Simulation summary

wurtzite AlN (P63mc), Ta on Al's site, charge 0, spin 1, about C3v symmetry, nucleus: Al with 4 N at 1.87 to 1.91 Å, 3.31 Å from the atom with the most spin, mean of 3 alike; PBEsol on HSE06 geometries (remark: the sign means little, as η is near 1); quadrupole coupling constant CQ(²⁷Al): 2.55 MHz
α-Al2O3 (R-3c), Ga on Al's site next to Zr on Al's site, charge 0, spin 1/2, about C1 symmetry, nucleus: Al with 6 O at 1.80 to 2.00 Å, 3.25 Å from the atom with the most spin; DD-PBE0 on HSE06 geometries (remark: this charge is never the stable one); quadrupole coupling constant CQ(²⁷Al): -4.53 MHz; site spin magnetisation (Voronoi-cell integration): 0.005 electrons